First-principles data

Cr3Mo3N5 in Cm by r2SCAN meta-GGA => bulk modulus B_0 300 GPa
Co6NiGe in Fm-3m, (110) surface by r2SCAN meta-GGA => surface energy per unit area 2.1 J/m²
Ac4Ni3Pt2Hf5Ge4As2F10 in R3m by HSE06 hybrid DFT => E_form -2.5 eV per atom
BaY2Te4 in Pnma, (100) slab by r2SCAN meta-GGA => surface energy per unit area 0.4 J/m²
Fe5Be5GaSi4 in I4, (100) slab, NSP calculation by r2SCAN meta-GGA => surface energy per unit area 2.3 J/m²
Sb2Po2Se in R-3m by rev-vdW-DF2 => average volume per atom 32 Å³/atom
SrMgFe2 in P4/nmm by r2SCAN meta-GGA => highest magnetic moment on any atom 2.86 μB, absolute spin polarisation at the Fermi level 30 %
HgAs2S4 in P2_1/c by r2SCAN meta-GGA => magnetic moment per atom 0.0 Bohr magnetons per atom
CsK4BaMg8Ga8(NO)F48·2H2O in P1 by r2SCAN meta-GGA => shear modulus μ 33 GPa, Young's modulus 82 GPa
Sr3MgTcO6 in R-3c by r2SCAN meta-GGA => magnetic moment per atom 0.0 Bohr magnetons per atom
YCuTe2 in R-3m by r2SCAN+rVV10 => mass per unit volume 6.44 g/cm³, formation energy ΔE_cp relative to the most competing phases 199 meV per atom, cohesive energy (E_coh) 4.25 eV per atom
1T-VSe2 by r2SCAN+rVV10 => mass per unit volume 5.63 g/cm³, formation energy ΔE_cp relative to the most competing phases 11 meV per atom, cohesive energy (E_coh) 4.29 eV per atom, DOS(E_F) 0.45 per eV per atom
LuAl3O6 in P42/nmc by r2SCAN meta-GGA => magnetic moment per atom 0.0 Bohr magnetons per atom
Y2Ge in I4/mcm by r2SCAN meta-GGA => E_form -0.7 eV per atom
Cu3P in Cmcm by r2SCAN+rVV10 => E_form 0.0 eV per atom; vs expt.: Cu3P (P63cm): formation enthalpy = -151.5 kJ/mol, or -0.3925 eV/atom (298 K)
Fe4CoPd6Pt7 in Pmm2 by r2SCAN meta-GGA => highest magnetic moment on any atom 3.48 μB, volume magnetization μ_0M 0.89 T, absolute spin polarisation at the Fermi level 40 %, FM stabilisation energy against the most favourable competing order 41 meV per magnetic atom